Computed values

Au5Ag2Ba5 [C2/m] was studied in r2SCAN meta-GGA, where its computed energy band gap equals 0.00 eV.
ZnEuFrTe3 [Cmcm] was studied in r2SCAN+rVV10, where its Fermi-level DOS projected onto Eu 5d orbitals (per eV per Eu atom) equals 0.061, its Fermi-level DOS projected onto Eu 4f orbitals (per eV per Eu atom) equals 1.63, its Fermi-level DOS projected onto Zn 3d orbitals (per eV per Zn atom) equals 0.012, its Fermi-level DOS projected onto Te 5s orbitals (per eV per Te atom) equals 0.002 and its Fermi-level DOS projected onto Te 5p orbitals (per eV per Te atom) equals 0.45.
UTl2CsBr6 [P2_1/c] was studied in r2SCAN+U, where its cell volume per atom equals 41.2 A^3/atom.
Within r2SCAN meta-GGA, Pd8Hf [I4/mmm] is found to have a lightness in the CIE L*a*b* color space of 79, a CIE 1976 a* coordinate of 0.00, a b* of 3 and a CIELAB chroma of 3.
Within r2SCAN+rVV10, U2CrTl2S6 [C2/m] is found to have a shortest Cr–S bond length of 2.48 Å, a shortest U–S bond length of 2.73 Å and a shortest Tl–S bond length of 3.16 Å.
Ti4CoS8 [C2/m] was studied in HSE06 hybrid DFT, where its computed energy band gap equals 0.00 eV.
V2TaSnO8 [Cmmm] was studied in HSE06 hybrid DFT, where its computed minimum vertical gap between the valence and conduction bands equals 0.99 eV.
Within r2SCAN+rVV10, C20H13ClO2S [P-1] is found to have a Bader volume averaged over C sites of 10.8 Å^3, a Bader volume averaged over H sites of 6.4 Å^3, a Bader volume averaged over O sites of 16.4 Å^3, a Bader volume averaged over S sites of 15.0 Å^3 and a Bader volume averaged over Cl sites of 30.5 Å^3.
Ru2Bi5O12 [C2/m] was studied in r2SCAN meta-GGA, where its conduction-band effective mass equals 2.50 m_0.
C13H28N2O13 [P1] was studied in HSE06 hybrid DFT, where its computed minimum vertical gap between the valence and conduction bands equals 7.14 eV and its computed band gap including spin-orbit coupling equals 6.97 eV.
FeRh2Si [P4/mmm] was studied in r2SCAN meta-GGA, where its C_abs/V of a small sphere in water (400–700 nm) equals 14 μm²/μm³ and its C_abs/V of a small sphere in water (700–1350 nm) equals 5.8 μm²/μm³.
Ag2CdSiS4 [Pmn21] was studied in r2SCAN meta-GGA, where its Ag 4d orbital occupancy per atom equals 9.9, its occupied Ag 4d band center relative to the valence band maximum equals -3.07 eV, its Cd 4d orbital occupancy per atom equals 10, its occupied Cd 4d band center relative to the valence band maximum equals -8.48 eV, its Si 3p orbital occupancy per atom equals 2.2 and its S 3p orbital occupancy per atom equals 4.9.
Within r2SCAN meta-GGA, SrPd2Sb2 [P4/nmm] is found to have a ρλ product along the least favorable axis of 43.8 ×10⁻¹⁶ Ω m².
Within r2SCAN+rVV10, cubic K2TeCl6 [Fm-3m] is found to have a conduction-band effective mass of 0.55 m_0.
Within HSE06 hybrid DFT, Pr3B2O6Cl3 [P6_3/m] (remark: 4f levels left out) is found to have a computed minimum vertical gap between the valence and conduction bands of 6.36 eV.
BaSrPdIn [R3m] was studied in r2SCAN+rVV10, where its m(Pd) equals 0.06 μB and its m(In) equals 0.05 μB.
CuYCaTe2S [Cmcm] was studied in r2SCAN meta-GGA, where its cell volume per atom equals 25.2 A^3/atom.
Within r2SCAN meta-GGA, Ga2Zn7Cu2 [C2/m] is found to have a reflectance at 450 nm of 80 %, a reflectance at 550 nm of 79 %, a reflectance at 633 nm of 77 % and a reflectance at 650 nm of 76 %.
Within r2SCAN+rVV10, Bi8AuPd3 [R-3] is found to have a shortest Pd–Bi bond length of 2.77 Å and a shortest Au–Bi bond length of 2.87 Å.
Ga2TaTi3N2 [P3m1] was studied in r2SCAN meta-GGA, where its formation energy equals -1.18 eV per atom.
Within r2SCAN meta-GGA, Rh2MgY [P4/mmm] is found to have a Fermi-level DOS projected onto Y 4d orbitals (per eV per Y atom) of 0.25 and a Fermi-level DOS projected onto Rh 4d orbitals (per eV per Rh atom) of 0.36.
Within r2SCAN meta-GGA, SnCoTcTi [F-43m] is found to have a shortest Tc–Sn bond length of 2.67 Å, a shortest Ti–Co bond length of 2.67 Å and a shortest Ti–Tc bond length of 2.67 Å.
Li3CoMn2O6 [C2] was studied in r2SCAN+U, where its cell volume per atom equals 8.9 A^3/atom.
Within r2SCAN+rVV10, AuTlI3 [C2/m] is found to have a VB1–VB2 splitting of 0.12 eV.
Within r2SCAN meta-GGA, Pt3Ca2Si [R-3m] is found to have an imaginary part of the interband dielectric function at 0.5 eV of 70, an imaginary part of the interband dielectric function at 0.75 eV of 52, an imaginary part of the interband dielectric function at 1 eV of 35, an imaginary part of the interband dielectric function at 1.25 eV of 27, an imaginary part of the interband dielectric function at 1.5 eV of 20 and an imaginary part of the interband dielectric function at 2 eV of 15.
PtPdNi2 [Cmmm] was studied in r2SCAN meta-GGA, where its average Ni Bader charge equals 0.36 e, its average Pd Bader charge equals -0.20 e and its average Pt Bader charge equals -0.52 e.
Within r2SCAN+rVV10 shifted to the HSE06 gap, FrCl [Fm-3m] is found to have a direct optical absorption onset E_onset at 10 μm⁻¹ of 6.53 eV, a linear absorption coefficient (direct transitions, 589 nm) of 0.00 per μm and a theoretical maximum power conversion efficiency of a 0.5 μm thick solar cell from direct absorption of 0.0 %.
In2CuS3Cl [R-3m] was studied in r2SCAN + SOC, where its spin splitting of the valence band equals 0.00 meV, its α (VB spin splitting) equals 0.00 eV Å, its SOC-induced conduction-band spin splitting equals 0.00 meV and its conduction band spin splitting parameter α_c equals 0.00 eV Å.
In experiments on VInO4 (phase not stated), the density is 4.61 g/cm³ (crystalline phase). VInO4 [C2/m] was studied in r2SCAN meta-GGA, where its hull distance equals 112 meV atom⁻¹, its atomisation energy per atom equals 5.24 eV per atom and its ρ equals 4.86 g/cc.
Within r2SCAN meta-GGA, InCoAs [Pmn2_1] is found to have a magnetic moment per atom of 0.00 μB per atom.
Eu2Sr2P2O [I4/mmm] was studied in r2SCAN+rVV10, where its imaginary part of the interband dielectric function at 0.5 eV equals 12, its imaginary part of the interband dielectric function at 0.75 eV equals 6.8, its imaginary part of the interband dielectric function at 1 eV equals 5.9, its imaginary part of the interband dielectric function at 1.25 eV equals 6.3, its imaginary part of the interband dielectric function at 1.5 eV equals 4.2 and its imaginary part of the interband dielectric function at 2 eV equals 2.7.
Within r2SCAN meta-GGA, Sr3Zn2Al9 [Immm] is found to have an unscreened intraband plasma energy of 4.11 eV, a lowest bare plasma energy over all polarisations of 3.93 eV, a ħω of the lowest plasmon of 12.81 eV, a quasi-static Q_LSPR (−ε_1/ε_2) at 633 nm of 0.17, a solar absorptance of an opaque sample of 35 % and a daylight transmittance of a 10 nm film of 16 %.